Crystal  Symmetry  System  Theory  Remark  Result
wurtzite AlN  P63mc  Ti on Al's site next to Zr on Al's site, charge -2, atom: Zr with 5 N at 2.09 to 2.62 Å and 1 Ti at 2.60 Å, part of the defect  r²SCAN ΔSCF  such values missed their lab check, which had only other elements  Zr 3d BE shift referenced to the zirconium-on-aluminum defect with charge +1 -4.80 eV; initial-state contribution to the Zr 3d core-level shift relative to substitutional Zr on the Al site in charge state +1 -3.99 eV; Zr 3d XPS shift due to final-state effects (referenced to zirconium substituting for aluminum in the +1 charge state) -0.81 eV
cobalt disilicide  #225  cleavage fracture on a (111) plane decorated with B_Si substitutional defects, fluorite-type structure, 2.05 B per nm² (1 per 4 primitive surface cells), charge-neutral cell, cleaved between atomic planes 1.53 Å apart, Si-terminated on both sides  r2SCAN  not checked against measurements  change in unrelaxed cleavage energy per B atom with respect to the pristine crystal 0.58 eV; maximum traction under rigid separation 31.2 GPa; relative change in maximum cleavage stress compared with the pristine crystal 1.6 %
amorphous-phase Si4O5N2  -  reaction Si-N + H2 → Si-H + H-N of one molecule with one Si-N bond, one representative bond, length 1.74 Å, reacting Si center with 2 O and 2 N neighbors, departing N with 3 Si at 115° and 126° relative to the bond  rev-vdW-DF2 on r²SCAN+rVV10 geometries  barely checked against measurements; a learned potential made the glass; probably about 0.2 eV too low, to judge by coupled cluster on molecules; the highest of 3 saddles  TS energy (relative to the isolated molecule and bare glass) 2.62 eV; activation energy relative to the molecule's lowest-energy state next to the bond 2.57 eV
Sb_1 on Ti(0001)  -  -  transition-state theory on r²SCAN+rVV10 with PBEsol's prefactor  this method missed its lab check on barriers; only a scale, as the barrier is under 3 kT  k_hop per path along the easiest direction (T = 250 °C) 2.2e+11 s⁻¹; k_hop per path along the easiest direction (T = 400 °C) 3.5e+11 s⁻¹